Simulation summary

Ce1 O4 Sr2 (space group Pbam, #55) by a calculation of effective masses (r2SCAN on HSE06's structure, without spin-orbit coupling) (remark: or more) => electron effective mass in the heaviest direction 50 m_e
(100) cubic BaSnO3 surface by HSE06, as a correction to r2SCAN+rVV10 (remark: from the mean of two faces 2.0 eV apart) => ionisation potential at the HSE06 level 5.68 eV, depth of the HSE06 conduction band edge below the vacuum level at the most stable surface 3.06 eV [lab value: BaSnO3 (Pm-3m): ionisation energy 7.01 eV, electron affinity 3.91 eV]
macedonite (PbTiO3) by r²SCAN => electronic contribution to the dielectric constant from r2SCAN 5.94 [lab value: electronic permittivity 6.25]
t-HfO2 by DD-r2SCANH with spin-orbit coupling => calculated energy band gap 7.2 eV [lab value: HfO2 (phase not stated): band gap 6.0 eV (gate oxide)]
Mn4 O15 Sr7 (space group P21/c, #14) by r²SCAN => volume per atom 13 A^3/atom
F1 Pr1 S1 (space group P4/nmm, #129) by G0W0 with the Wannier-Mott model (from r2SCAN) => lowest direct exciton energy (G0W0+BSE) 2.81 eV
Ga1 O6 Sc3 (space group Ia-3, #206) by r2SCAN+rVV10 => m*_DOS,e 0.48 m_e, valence-band DOS effective mass 18.96 m_e, smallest vertical gap to the next band up among states near the conduction band edge 1.17 eV, minimum directional electron effective mass 0.49 m_e, electron effective mass in the heaviest direction 0.49 m_e, magnitude of the exchange splitting of the conduction band edge 0.00 eV
(001) Sn1 Ta8 surface (space group I4/mmm, #139) by r²SCAN (remark: on (001), next to Ta) => energy of dissociatively adsorbed H2O with adjacent fragments, using the r²SCAN functional -2.96 eV